Simulation summary

| Formula | Space group | System | Method | Remark | Result |
|---|---|---|---|---|---|
| EuS | Fm-3m | (001) surface, 11.4 Å film | DFT (LDA) | doubtful | density of states within about 0.2 eV of the Fermi level 0.899 states/eV per atom; spin polarisation near the Fermi level 81.02 % |
| In2Sr4PN | Amm2 | - | r2SCAN+SOC | - | density of states within about 0.2 eV of the Fermi level 0.461 states/eV per atom |
| FeB-type TiSi | Pnma | - | DFT-PBE | - | density of states within about 0.2 eV of the Fermi level 0.285 states/eV per atom |
| PbSi2Ge3 | Imm2 | - | AM05 | - | density of states within about 0.2 eV of the Fermi level 0.051 states/eV per atom |
| orthorhombic PtSi | Pnma | (100) surface, 8.5 Å film | DFT-PBE | - | density of states within about 0.2 eV of the Fermi level 0.358 states/eV per atom |
| NiPt | - | (110) film, about 8 Å thick ({100} on the underlying cubic axes), with Au for the outermost Pt | DFT-PBEsol | - | density of states within about 0.2 eV of the Fermi level 1.472 states/eV per atom; spin polarisation near the Fermi level -69.49 %; largest spin moment on one atom 0.734 μB |
| fluorite-type CoSi2 | Fm-3m | - | DFT-PBE | - | density of states within about 0.2 eV of the Fermi level 0.334 states/eV per atom; mean Fermi velocity 7.658 10⁵ m/s |
| CoAgSi4 | R-3m | (11-20) surface, 5.7 Å film | DFT-PBE | - | density of states within about 0.2 eV of the Fermi level 0.436 states/eV per atom |
| Ti5WC6 (100) | C2/m | film thickness 19.2 Å | DFT (LDA) | - | density of states within about 0.2 eV of the Fermi level 0.259 states/eV per atom |
| alpha-Cr (110) | - | film thickness 16.1 Å | DFT-PBE | doubtful | density of states within about 0.2 eV of the Fermi level 0.854 states/eV per atom |
| InBP2 | R3m | - | DFT (LDA) | - | density of states within about 0.2 eV of the Fermi level 0.108 states/eV per atom |
| Ni3Nb (100) | Pmmn | film thickness 6.3 Å | DFT (r2SCAN) | - | density of states within about 0.2 eV of the Fermi level 0.466 states/eV per atom |
| NbTiO4 (100) | I-4m2 | film thickness 3.9 Å | BLYP | - | density of states within about 0.2 eV of the Fermi level 0.462 states/eV per atom; largest spin moment on one atom 0.000 μB |
| rock-salt ZrN | Fm-3m | (001) surface, 13.7 Å film | PW91 | - | density of states within about 0.2 eV of the Fermi level 0.290 states/eV per atom |
| IrO2 | - | (100)-oriented slab, film thickness ~11 Å | DFT-PBEsol | - | density of states within about 0.2 eV of the Fermi level 0.784 states/eV per atom |
| Al2NiCo | P2_1 | - | DFT (r2SCAN) | - | density of states within about 0.2 eV of the Fermi level 0.733 states/eV per atom |
| CuSnO2 | P4mm | 2D sheet, 4 monolayers | PBE+D3(BJ) | doubtful | density of states within about 0.2 eV of the Fermi level 0.385 states/eV per atom |
| InBNSb | P3m1 | - | DFT (r2SCAN) | - | density of states within about 0.2 eV of the Fermi level 0.114 states/eV per atom |
| Ag | - | (0001) film, about 12 Å thick, with Au for the outermost Ag | BLYP | - | density of states within about 0.2 eV of the Fermi level 0.271 states/eV per atom |
| Ru2PSb (100) | Pmn2_1 | film thickness 4.7 Å | DFT (r2SCAN) | - | density of states within about 0.2 eV of the Fermi level 0.875 states/eV per atom |
| PtSeTe (11-20) | P3m1 | film thickness 5.9 Å | DFT-PBE | - | density of states within about 0.2 eV of the Fermi level 0.332 states/eV per atom |
| NiAl2 | P-3m1 | (11-20) surface, 5.6 Å film | DFT-PBEsol | - | density of states within about 0.2 eV of the Fermi level 0.614 states/eV per atom |
| CaGa | Cmcm | (100) surface, 7.9 Å film | DFT-PBEsol | - | density of states within about 0.2 eV of the Fermi level 0.580 states/eV per atom |
| GaAuMg2Li4 (11-20) | R3m | film thickness 9.2 Å | DFT-PBE | doubtful | density of states within about 0.2 eV of the Fermi level 0.418 states/eV per atom |
| SrSi (100) | Cmcm | film thickness 9.4 Å | DFT (LDA) | - | density of states within about 0.2 eV of the Fermi level 0.670 states/eV per atom |
| C2As2Te | P-3m1 | - | PBEsol+D3(BJ) | - | density of states within about 0.2 eV of the Fermi level 0.229 states/eV per atom |
| 1T-TiSe2 | - | 2D sheet, 2 monolayers | r2SCAN+D3(BJ) | - | density of states within about 0.2 eV of the Fermi level 0.231 states/eV per atom |
| PtCu3 | Pm-3m | - | RPBE | - | density of states within about 0.2 eV of the Fermi level 0.433 states/eV per atom |
| MgLa6In | Cm | (010) surface, 9.4 Å film | DFT-PBE | - | density of states within about 0.2 eV of the Fermi level 1.508 states/eV per atom |
| GaInLi3 | - | (11-20)-oriented slab, approximately 9 Å thick, with Cd on the outermost In sites | DFT-PBE | - | density of states within about 0.2 eV of the Fermi level 0.373 states/eV per atom |
| Ta3Hf (010) | Cmmm | film thickness 9.5 Å | DFT-PBE | - | density of states within about 0.2 eV of the Fermi level 1.545 states/eV per atom |
| NbTa2Si6 (001) | C222 | film thickness 6.6 Å | r2SCAN+rVV10 | - | density of states within about 0.2 eV of the Fermi level 0.797 states/eV per atom |